Calculated properties

## H interstitial near the interface of SiO2 on Si(001) at −1.5% biaxial strain, depth of 1.4 Å in amorphous SiO2 from interface 1, 1 Si neighbor(s) in charge state +1, 1 O neighbor(s) in charge state -1
HISS results
remark: one site in one model; one charge is only metastable; its rebonding leaves an atom further out short of a bond; the H stays a proton, with its electrons on the stack's own atoms; the same calculation in HSE06 missed its lab check
transition level above valence band of Si (+1/0): 1.73 eV
transition level above valence band of Si (+1/-1): 1.58 eV
transition level above valence band of Si (0/-1): 1.44 eV